compound & symmetry & case & method & remark & result \\
\hline
GeS2 & Pc & Ir_Ge center (site 5 of 6), 1 in 12 & PBEsol & - & change in cell volume per atom 1.820 % \\
Zr3PbO8 & I-42m & neutral V_O center (3-fold site), 24-atom cell, from the pure elements & PBEsol & - & E_f 2.0 eV \\
PdNiCu4 & P4/mmm & - & HSE06 & - & average DOS within approximately ±0.2 eV of the Fermi level 0.311 states/eV per atom \\
CaY6Se8 & Fm-3m & S_Se center (5-fold site), 6.25% S & r2SCAN & doubtful & average DOS within approximately ±0.4 eV of the Fermi level 0.325 states/eV per atom \\
GaAl3AsPSb2 & Cm & - & HSE06 & - & polycrystalline longitudinal elastic wave velocity vl 5.381 km s⁻¹; S-wave velocity of the polycrystalline material 3.102 km s⁻¹; θD^el 349.5 K \\
CaTl2O4 & Cmcm & Ba_Ca center, 1 in 6 & HSE06 & - & substitution energy 0.9 eV \\
KLiCu2Cl4 & I222 & (001) surface plane, 12.0 Å film & PBEsol & - & theoretical min. direct gap 2.412 eV \\
Mn2ZnGa & Fm-3m & (110) surface plane, 8.3 Å film & r2SCAN & - & average DOS within approximately ±0.2 eV of the Fermi level 0.456 states/eV per atom; maximum local spin moment 4.127 Bohr magnetons \\
Cu3GeO4 & - & thin (010)-oriented layer, about 11 Å thick (on the ordered crystal's own axes), with Se for the outermost O & r2SCAN & - & work function 5.0 eV \\
VPt3S3Se5 & Cm & nanosheet, 2 layers & rVV10 & - & cleavage energy Ecl 0.5 J/m2 \\
Sc2H2ClBr3 & P3m1 & neutral V_Sc center (site 1 of 2), 32-atom cell & LDA & - & total spin magnetic moment of the cell 1 Bohr magnetons; maximum local spin moment 0.263 Bohr magnetons \\
AgIn2AsSe2 & I-4m2 & (100) surface plane, 4.3 Å film & GAM & - & surface energy σ 0.3 J/m2 \\